According to optB86b-vdW, the (010) surface of Mg2SnS3 (Immm) (5.5 Å film) has an E_vac − E_CBM of 2.90 eV.

At the PBEsol level, the (110) surface of TiCrN2 (P4/mmm) (8.3 Å film) shows a work function Φ of 3.41 eV.

According to HSEsol, Hf2ZrSnS8 (P2/m) has a calculated maximum bandgap in the neighbourhood of the Fermi energy of 0.631 eV and a calculated occupied-unoccupied gap of 0.631 eV.

In experiments on Pd (Fm-3m), a = 3.891 Å (fcc) and the density is 12.01 g/cm³ (293 K). According to r²SCAN, Pd (Fm-3m) has a unit-cell edge length a of 3.908 Å, a ρ of 11.84 g/cm^3, a mean nearest-neighbour (NN) spacing of 2.764 Å and a shortest interatomic distance d_min of 2.764 Å.